Simulation summary

Task: estimate the r2SCAN on r2SCAN+rVV10 geometries result for substitutional Zr_Hf defect at the (110) 180° domain wall of Pca2_1 HfO₂ (reversed tetragonal distortion with in-register polar layers, q = 0, site (0, 0, 0) of the nonpolar parent cell, 73 Å² of wall per defect) (remark: not checked against measurements).
Answer: E_bind (defect–wall, positive when attractive) 0.000 eV and absolute energy difference between the two domains 0.002 eV